Calculated properties

Calculations on Rb6AgF8 [P-1] with r²SCAN yield a magnetic polarization J of 0.038 T. Calculations on Co2NiP [I-4] with r²SCAN yield a magnetic polarization J of 0.31 T and a degree of spin polarisation at the Fermi energy of -18 %.